With r²SCAN ΔSCF on r²SCAN+rVV10 geometries, we obtain for a Ti atom (in C9H21O3Ti; bonded to 3 O, and to N of the surface) of the adsorbed product of the step N-H* + Ti(OiPr)4 → N-Ti(OiPr)3* + iPrOH on TiN(111), with a full layer of NH in the places of the next N (coverage 1.08 per nm²) (remark: its lab check passed, but had no case like this; an idealized termination; its calibration, in a metal, may not carry over; the product may have lower forms; less sure for a transition metal in a compound) a Ti 2p3/2 binding energy (referenced to the Fermi level, calibrated to one measured line) of 456.12 eV. With r²SCAN ΔSCF on r²SCAN+rVV10 geometries, we obtain for a Ti atom (in C9H21O3Ti; bonded to 3 O, and to O of the surface) of the adsorbed product of the step O-H* + Ti(OiPr)4 → O-Ti(OiPr)3* + iPrOH on bixbyite-phase In2O3(111) after hydroxylation, with 3.4 OH/nm² in bridging positions (areal coverage of 0.56 per square nanometer) (remark: its lab check passed, but had no case like this; its calibration, in a metal, may not carry over; the product may have lower forms; less sure for a transition metal in a compound) a Ti 2p3/2 core-level binding energy (CLBE, from the surface's pre-adsorption vacuum level, aligned to one measured peak) of 461.44 eV. With r²SCAN ΔSCF on r²SCAN+rVV10 geometries, we obtain for a Ti atom (in Cl3Ti; bonded to 3 Cl, and to 3 Pd of the surface) of the adsorbed product of the step TiCl4 → TiCl3* + Cl* on bare Pd(111) (coverage 0.95 per nm²) (remark: its lab check passed, but had no case like this; its calibration, in a metal, may not carry over; the product may have lower forms; less sure for a transition metal in a compound) a Ti 2p3/2 binding energy (referenced to the Fermi level, calibrated to one measured line) of 455.28 eV. With r²SCAN ΔSCF, we obtain for a Ti atom (bonded to 3 N at 1.98 to 2.11 Å, 2 O at 2.15 to 2.17 Å and 1 Cl at 2.35 Å; bonded to the added Cl; in the electrode's outer plane that the polarization points towards) at Cl on O's site (1.5 Å into the orthorhombic Hf0.5Zr0.5O2 from the electrode's outer plane that the polarization points towards) in a stack of orthorhombic Hf0.5Zr0.5O2 between TiN(111) electrodes with 5.6 more O per nm² (remark: atoms' shifts narrowly missed their lab check; one small model of the interface; the oxide has a head-to-head domain wall) a Ti 2p3/2 BE (vs. E_F, calibrated to one measured line) of 454.52 eV and a Ti 2p XPS chemical shift from the mean line of the electrode interior in the defect-free stack of -0.64 eV.